Calculated properties

## rutile SnO2
HSE06@PBE results
calculated bandgap: 2.72 eV
measured: band gap 3.5 eV (rutile)